Computed values

When the (130) surface plane of Hf$_6$Zr$_3$O (hafnium zirconium oxide) (Cmc2$_1$, orthorhombic) is calculated with r2SCAN, the surface formation energy is 2.0 J/m².
We ran r2SCAN on the (103) surface of LaNiRhGa2 (P4/nmm) (no spin) and found that its work function is 3.9 eV.
When the (211) surface plane of CaPd$_4$Si$_2$ (calcium palladium silicide) (P4$_2$/mnm, tetragonal) is calculated with r2SCAN, the adsorption energy of intact N$_2$ (r²SCAN) is -0.27 eV.
We ran r2SCAN+rVV10 on a neutral Te monovacancy in ZnMgTeSe (I2$_1$2$_1$2$_1$, orthorhombic) (Te-rich) and found that its defect formation energy is 3.4 eV.
When ZnN$_6$ (C2, monoclinic) is calculated with DD-r2SCANH with spin-orbit coupling, the lowest direct band-to-band transition energy minus band gap in DD-r2SCANH is 0.00 eV.
When double perovskite CuSr$_2$TeO$_6$ is calculated with r2SCAN+U, the density ρ is 6.11 g/cm³ and the energy above the convex hull of competing phases is -12 meV atom⁻¹.
We ran r2SCAN on the (331) surface plane of Hf$_6$Pt$_7$Al$_{16}$ intermetallic (Fm$\bar{3}$m, cubic) and found that its surface formation energy is 1.9 J/m².
When Pd$_5$Sn$_2$ intermetallic (Ibam, orthorhombic) (compare: mixture) is calculated with RPBE, the V$_0$ (RPBE) is 17.70 Å^3/atom and the ΔE$_f$ (RPBE) is -0.474 eV atom⁻¹.
When a neutral I vacancy in Cs3In2I7 (I4/mmm) (I-rich) is calculated with r2SCAN+rVV10, the defect formation energy is 1.4 eV.
When Fe2Pt (I4/mmm) is calculated with r2SCAN, the formation energy per atom is -0.2 eV atom⁻¹.
When DyNi2As2 (I4/mmm) is calculated with PBEsol, the density ρ is 9.23 g/cm³ and the electronic DOS g(E$_F$) is 0.34 per eV per atom.
When Dy$_3$Cu$_4$Sn$_4$ intermetallic (Immm, orthorhombic) is calculated with r2SCAN, the lowest antisite pair formation energy is 1.32 eV.
We ran r2SCAN on Li6Hg2O (Fm-3m) and found that its calculated bandgap is 0.0 eV.
When Bi2OS2 (P4/nmm) is calculated with r2SCAN+D4, the net magnetic moment μ is 0.0 Bohr magnetons per atom.
When K$_2$CdTe$_2$ (potassium cadmium telluride) (Ibam, orthorhombic) is calculated with r2SCAN+rVV10, the density ρ is 3.95 g/cm³, the energy above the convex hull of competing phases is -25 meV atom⁻¹ and the cohesive energy is 2.65 eV atom⁻¹.
When SnS$_2$O$_6$ (Pa$\bar{3}$, cubic) (spin polarisation off) is calculated with r2SCAN, the density ρ is 3.62 g/cm³ and the cohesive energy is 4.25 eV atom⁻¹.